Simulation summary

| crystal | space group | system | theory | remark | result |
|---|---|---|---|---|---|
| monoclinic gallium oxide | - | K substituting for Ga (KGa), at the Ga site with 6 O neighbors (average distance 2.00 Å), spin moment 1 μB in the +1 charge state and 0 μB in the 0 charge state | HSE06 + one-dimensional multiphonon theory | the same atoms are lower as another defect; the carrier changes its orbital on the way; the host also self-traps holes; from an extrapolated curve; such values missed their lab check badly, and real capture can be far faster | direct multiphonon capture cross-section at 300 K (hole capture at charge 0) 2.3e-15 cm²; direct multiphonon capture cross-section at 150 K (hole capture at charge 0) 3.8e-15 cm²; direct multiphonon capture cross-section at 450 K (hole capture at charge 0) 1.7e-15 cm²; direct multiphonon capture coefficient at 300 K (hole capture at charge 0) 1.4e-08 cm³/s; activation energy of the capture cross-section near 300 K (hole capture at charge 0) -0.02 eV |
| pristine Ir(111) | - | gain peak (mostly the C-H stretch of CH3 bonded to N) in the infrared difference spectrum (after less before, reacting groups only, field normal to the surface, 20 cm-1 line width) of the step SiMe3* → SiMe2* + Me* (earlier: SiMe3(NMe2) dissociates at its bond to NMe2), 1.0 nm² supercell | r2SCAN+rVV10 | not checked against measurements; the product may have lower forms | infrared intensity gained (per cell, as that of one line of the same height) 6.7 km/mol |
| niobium nitride | P6̄m2, No. 187 | Pd substituting for N (PdN) | RPBE on r2SCAN geometries | not checked against measurements | solution energy (against bulk Pd and N2) 8.34 eV |
| the aqueous equilibrium [B(C3H3O4)(OH)2(H2O)] ⇌ [B(C3H2O4)(OH)2]⁻ + H2O + H⁺ | - | ligand, in any protonation state: malonate | PBE0-D3(BJ)/SMD//B3LYP-D4 with no outer waters and a literature proton hydration energy | the same calculation in ωB97M-V/SMD missed its lab check; the method's mean absolute error on like measurements is 4.1 log units | pKa at 25 °C -5.1 |
| adsorbate-free 4H-SiC(112̄0) surface | - | C atom (in C2H5Zn; bonded to 2 H, C and Zn, and to Si of the surface) of reacted ZnEt2 (split into C2H5Zn (on C and Si) and C2H5 (on Si)), adsorbate coverage of 0.93 per nm² | HSE06 ΔSCF on r2SCAN+rVV10 geometries | not checked against measurements; other products may be lower | core-level C 1s binding-energy shift (relative to C bonded to 2 H, C and Zn in gaseous ZnEt2) 0.54 eV |
| AlN:Mg,Ti (16.7 and 16.7 cat%, respectively), layered hexagonal structure with the layers fixed flat | - | pinned to the wurtzite polymorph's (0001) surface mesh, biaxial in-plane strain of 0%, cation disorder from a single Al₃₂Mg₈Ti₈N₄₈ SQS | HSE06 on r2SCAN+rVV10 geometries | not checked against measurements | highest filled level relative to the wurtzite film's (aligned at the anions) 0.81 eV; lowest empty level relative to the wurtzite film's (aligned at the anions) -0.48 eV |
| unfunctionalized NiAl(110) | - | ordered monolayer of the thiol C6HF5S (R-SH → RS* + ½ H2, R = pentafluorophenyl) | rev-vdW-DF2 | not checked against measurements; a small difference, which magnifies errors | reaction energy per added molecule (on going from 2.89 to 3.46 per nm², negative if favourable) -1.3 eV; reaction energy per added molecule (on going from 3.46 to 4.33 per nm², negative if favourable) -0.8 eV |
| single interstitial Ga atom in a-Ru₈₀P₂₀ | - | atom relaxed after insertion at the largest voids, unweighted mean over sites | r²SCAN | a learned potential made the glass | Bader charge of Ga (at rest) 0.56 e; Bader volume of Ga (at rest) 10.5 Å³; magnetic moment of Ga (at rest) 0 μB; distance from Ga to its nearest atom (at rest) 2.41 Å |
| single interstitial Ti atom in a-TiB₂ | - | atom relaxed after insertion at the largest voids, unweighted mean over sites | r²SCAN | a learned potential made the glass | Bader charge of Ti (at rest) 1.32 e; Bader volume of Ti (at rest) 9.5 Å³; magnetic moment of Ti (at rest) 0 μB; distance from Ti to its nearest atom (at rest) 2.21 Å |
| amorphous In-Ga oxide (In:Ga = 1:1) | - | O atom (bonded to 3 In and 1 Ga; 3.83 Å from the defect) at two interstitial H from a split H2 (charge 0; as one H on metal and a hydroxyl; the metals nearest to either H are In at 1.8 Å, Ga at 2.3 Å, In at 2.7 Å, In at 2.7 Å and In at 2.8 Å) | HSE06 on r2SCAN geometries | such values missed their lab check; a learned potential made the glass | quadrupole coupling C_Q of ¹⁷O -2.62 MHz |
| a-In–Ga–Zn–O with cation ratio In:Ga:Zn = 4:1:1 | - | In atom (bonded to 6 O at 2.05 to 2.53 Å), no defects, quench #5 | HSE06 on r2SCAN geometries | such values missed their lab check, which had only other elements; a learned potential made the glass | quadrupole coupling C_Q of ¹¹⁵In 244 MHz |
| Nb:MgZnO₂ (Pmc2₁) at [Nb] = 6.6×10²⁰ cm⁻³, i.e. 3.12% of the Mg sites | - | ordered alloy, periodic dopants in charge state q = 0, undoped lattice parameters from r2SCAN, w/o SOC | LAK on r2SCAN geometries | not checked against measurements | shift of the valence band edge on doping (aligned at the host's cores) -0.014 eV; spectral weight kept by the valence band edge 93 %; share of the valence band edge on Nb 0.0 %; spin splitting of the valence band edge (minority minus majority) 0.002 eV; shift of the conduction band edge on doping (aligned at the host's cores) -0.030 eV; spectral weight kept by the conduction band edge 98 % |
| gas-phase reaction Ta(OH)₃F₂ + H₂O → Ta(OH)₄F + HF | - | - | collision-limit rate theory on PW6B95-D3(BJ)//ωB97X-D3(BJ) | the same calculation in ωB97M-V missed its lab check on rates; no saddle was found, and the real rate may be far lower | log10 of an upper bound on the rate constant in cm³ molecule⁻¹ s⁻¹ (100 °C, high-pressure limit) -15.5; log10 of an upper bound on the rate constant in cm³ molecule⁻¹ s⁻¹ (200 °C, high-pressure limit) -14.3; log10 of an upper bound on the rate constant in cm³ molecule⁻¹ s⁻¹ (300 °C, high-pressure limit) -13.5; log10 of an upper bound on the rate constant in cm³ molecule⁻¹ s⁻¹ (400 °C, high-pressure limit) -12.9 |
| zinc blende Al0.75Sc0.25N with Si on 8.33% of the cation sites and C on 8.33% of the anion sites | - | stress-free, one quasi-random Al32Sc12Si4C4N44 cell | r2SCAN+rVV10 | not checked against measurements | lattice constant a 4.489 Å |
| rutile titanium dioxide | - | Mg–H complex (Mg_Ti–Hᵢ), 0 charge state, S = 1/2, symmetry close to C1 | DD-PBE0 on HSE06 geometries | this charge is never the stable one | net spin on all the H atoms 0.00 electrons; net spin on all the Mg atoms 0.00 electrons; net spin on all the O atoms 1.06 electrons; net spin on all the Ti atoms -0.06 electrons |
| amorphous In-Zn oxide (In:Zn = 1:3) | - | O atom (bonded to 1 In and 3 Zn; 3.05 Å from the defect) at an O vacancy holding two H (charge +2; as one H on metal and a hydroxyl; the missing O was bonded to 4 Zn; nearest metals Zn at 1.9 Å, Zn at 1.9 Å, Zn at 2.1 Å, Zn at 3.2 Å and Zn at 3.4 Å) | LAK on r2SCAN geometries | such values missed their lab check; a learned potential made the glass | quadrupole coupling C_Q of ¹⁷O 2.35 MHz |
| (0001)-oriented α-Al₂O₃ with a hydroxylated surface, 15.3 bridge-bonded OH per nm² | - | reaction O-H* + MoOCl4 → O-MoOCl3* + HCl (first ligand exchange), surface cell area 1.37 nm² | r2SCAN+rVV10 | this method missed its lab check on barriers; a lower path may exist; the path ends above the lowest product, and the step's own rise may be far lower | overall barrier (largest rise from any state to a later one, desorption included) 0.92 eV |
| H adatom on adsorbate-free, siloxane-terminated α-quartz SiO₂(0001), single-adatom limit | - | - | GGA-PBEsol | not checked against measurements | adsorption energy from the free atom (negative if bound) -0.004 eV |
| m-hafnium oxide | - | Al–Al complex (AlHf–AlHf), total magnetization (μB): 1 for q = -1, 0 for q = -2, metastable minimum for q = -1 | DD-r2SCAN | one charge is never the lowest (negative U); such barriers missed their lab check, and real ones can be far lower | classical capture barrier from the configuration-coordinate curves (electron capture at charge -1) 1.53 eV |
| silicon–oxygen bond rupture by HF together with a second HF in water for the Si(CH₃)₂(OH)–OSiH₃ cluster representing a low-k organosilicate | - | with 3 extra water molecules treated explicitly, 1 mol L⁻¹ preassembled etchant, via an associative pathway | ωB97M-V/SMD//B3LYP-D4 | this method missed its lab check; the change with temperature is unreliable | Gibbs energy barrier at 80 °C (largest rise from the reactants or any minimum reached first) 84.5 kJ/mol; log10 of the Eyring rate per bond in s⁻¹ (80 °C, 1 mol/L of preassociated etchant) 0.4 |
| aluminum nitride | - | Be–C complex (BeAl–CN), ground-state configuration in each charge state | DD-r2SCAN | the pair may not be bound; its two charges lie on unlike sites or axes; not checked against measurements | transition level above valence band (-1/-2) 3.50 eV; pressure coefficient of the transition level's height above the valence band (-1/-2) 3 meV/GPa; pressure coefficient of the transition level's depth below the conduction band (-1/-2) 41 meV/GPa |
| amorphous In-Zn-O with In:Zn = 1:2 | - | O atom (bonded to 2 In and 1 Zn; to 2 In and 2 Zn without the defect; 2.85 Å from the defect) at interstitial H (charge -1; as H on metal; nearest metals Zn at 1.8 Å, In at 1.9 Å, In at 2.3 Å, Zn at 2.8 Å and Zn at 3.2 Å) | LAK on r2SCAN geometries | such values missed their lab check; a learned potential made the glass; usually not the lowest form at this charge; includes a lasting rearrangement of the glass | quadrupole coupling C_Q of ¹⁷O 3.80 MHz |
| a-In–Ga–Zn–O with cation ratio In:Ga:Zn = 1:3:2 | - | O atom (bonded to 2 Ga and 1 Zn; 2.04 Å from the defect) at interstitial H (charge +1; as a hydroxyl; nearest metals Ga at 2.3 Å, Ga at 2.4 Å, Zn at 2.5 Å, Zn at 2.9 Å and Ga at 3.1 Å) | HSE06 on r2SCAN geometries | such values missed their lab check; a learned potential made the glass; includes a lasting rearrangement of the glass | quadrupole coupling C_Q of ¹⁷O 4.87 MHz |
| amorphous Ga-Zn-O with Ga:Zn = 1:2 | - | O atom (of a hydroxyl; neighbours Zn at 1.94 Å (which has 4 O), Zn at 2.05 Å (4 O), Zn at 2.25 Å (3 O); H at 0.969 Å; 0.97 Å from the defect) at interstitial H (charge -1; as a hydroxyl; nearest metals Zn at 2.3 Å, Zn at 2.4 Å, Zn at 2.4 Å, Zn at 2.7 Å and Ga at 2.9 Å) | r2SCAN ΔSCF | a learned potential made the glass; it may ionize in a larger cell; metals trap two of the electrons, and in HSE06 such forms are almost never as stable as charge +1; includes a lasting rearrangement of the glass; without the cell's charged background, about 0.2 eV higher per unit of positive charge | core-level O 1s binding-energy shift (relative to its element's mean in the defect-free film) 1.37 eV |